Computed values

monoclinic Sn3Ge2Si(010) (space group Cm), H-terminated 4.3 Å slab | DFT (r2SCAN) | CBM depth below vacuum: 3.11 eV
Sn3Si3N8 (space group Imm2) | hybrid DFT (HSE06) | crystallographic density Dx: 6.194 g/cm3 | average nearest-neighbor distance: 1.893 angstrom | unit-cell parameter a: 5.912 angstrom | b-axis lattice constant: 5.995 angstrom | c-axis length: 8.357 angstrom | average bond length from Si to its 4 closest atoms: 1.887 angstrom
orthorhombic Zn5CdSnO8 (space group Immm) | hybrid DFT (HSE06) | volume: 11.3 Å^3/atom
orthorhombic TaW4Mo3 (space group Pmmm) | r²SCAN+rVV10 | average DOS within approximately ±0.4 eV of the Fermi level: 0.416 states/eV per atom
tetragonal Cs2GeI4 (space group I4/mmm) | r²SCAN+SOC | average electron effective mass: 0.14 m₀
rhombohedral ZnO (zinc monoxide) (space group R3m), (11-20) surface plane, slab thickness = 8.1 Å | PET-MAD-S 1.6 (machine-learned potential) | surface formation energy: 1.18 J/m2
tetragonal La2NBi(100) (space group P4/nmm), slab thickness = 11.9 Å | hybrid DFT (HSE06) (remark: doubtful: the gap is so narrow that the bands may be crossed or inverted) | calculated direct gap Eg,dir: 0.112 eV
trigonal BaCa2P2(10-11) (space group P-3m1), slab thickness = 10.8 Å | PET-OMAD-S (machine-learned potential) | surface formation energy: 0.44 J/m2
α-osmium tetraphosphide(010) (space group P21/c), slab thickness = 9.3 Å | MVS | CBM depth below vacuum: 5.13 eV
hexagonal La3HfBi5 (space group P63/mcm) | MGGAC | average DOS within approximately ±0.4 eV of the Fermi level: 0.326 states/eV per atom
tetragonal VCo2Ga3 (space group P4/mmm) | DFT-LDA | average DOS within approximately ±0.2 eV of the Fermi level: 0.636 states/eV per atom
monoclinic Rh5NiIn6 (space group P2/m) | DFT (r2SCAN) | unit-cell parameter a: 4.593 angstrom | b-axis lattice constant: 6.203 angstrom | c-axis length: 7.064 angstrom